We ran HSE06 on a carbon atom occupying an oxygen lattice site neighboring a tungsten atom occupying a hafnium lattice site (C_O–W_Hf) in monoclinic hafnium(IV) oxide [P21/c] (charge -1, spin 1/2, on the O site with 4 Hf at a mean 2.20 Å, about C1 symmetry, nucleus: W with 1 C at 1.85 Å and 6 O at 2.00 to 2.71 Å, part of the defect and with the most spin) and found that its Voronoi spin population of the atom is 0.827 electrons, its s-orbital spin population in the atom's PAW sphere is 0.044 electrons, its PAW-sphere p spin population of the atom is 0.002 electrons and its Nd↑ − Nd↓ in the atom's PAW sphere is 0.795 electrons.